First-principles data

GGA-PBEsol run on ordered W₀.₅Mo₀.₅N (#31), O at the N position (next to 5 Mo and 1 W), dopant: O, 12.5% finished: cell length a = 2.829 Å, lattice constant b = 11.50 Å, cell length c = 4.912 Å, mean distance between the dopant and its 6 nearest neighbours = 2.234 Å, relative change in volume per atom = 0.655 %
PBE+D3(BJ) run on TiSnS₂Se₂ (#156) finished: cell length a = 3.585 Å, cell length c = 11.85 Å
GGA-PBE run on CdSn₂O₃ (#12) finished: cell length a = 10.05 Å, lattice constant b = 5.586 Å, cell length c = 8.724 Å, crystallographic density D_x = 5.898 g/cm³, average nearest-neighbour interatomic distance = 2.194 Å, conventional unit cell angle β = 113.9 degrees
GGA-PBE run on vacancy-ordered double perovskite Cs2SnCl6 (Fm-3m), Ba substituting for Cs, 1 in 8 finished: cell length a = 10.61 Å, mean distance between the dopant and its 12 nearest neighbours = 3.529 Å, relative change in volume per atom = -3.518 %
r²SCAN run on Cd3MgS2Se2 (Cmm2), Cu substituting for Mg, 1 in 4 finished: cell length a = 8.376 Å, lattice constant b = 8.391 Å, cell length c = 5.928 Å, mean distance between the dopant and its 4 nearest neighbours = 2.369 Å, relative change in volume per atom = -1.483 %
GGA-PBE run on TiTaSi2 (R-3m) finished: cell length a = 3.611 Å, cell length c = 17.85 Å, crystallographic density D_x = 7.041 g/cm³, average nearest-neighbour interatomic distance = 2.552 Å, minimum interatomic distance = 2.542 Å
r2SCAN+D3(BJ) run on Sb₃GaSeS₃Te₂ (#8) finished: cell length a = 18.82 Å, lattice constant b = 3.944 Å, cell length c = 7.256 Å, crystallographic density D_x = 5.370 g/cm³, average nearest-neighbour interatomic distance = 2.624 Å, conventional unit cell angle β = 96.38 degrees
GGA-PBE run on WMoCuAl5 (P4/mmm) finished: cell length a = 3.789 Å, cell length c = 8.252 Å